| compound | symmetry | theory | remark | mixing enthalpy with respect to Cmc21 Ge₂As₂O and Cmc21 Ti₂As₂O [meV atom⁻¹] |
|---|---|---|---|---|
| TiGeAs₂O | No. 4 | GGA-PBE | doubtful: the cell and its end members may not have kept one structure | 94.31 |